amorphous Ga-Zn-O with Ga:Zn = 1:1, Ga atom (bonded to 4 O; 3.46 Å from the defect) at an O vacancy holding one H (charge +1; as H on metal; the missing O was bonded to 1 Ga and 3 Zn; nearest metals Zn at 1.7 Å, Zn at 2.0 Å, Ga at 2.1 Å, Zn at 2.9 Å and Ga at 3.4 Å) | LAK on r2SCAN geometries (remark: such values missed their lab check; a learned potential made the glass; the sign means little, as η is near 1) | ⁷¹Ga quadrupole coupling constant (C_Q) -8.4 MHz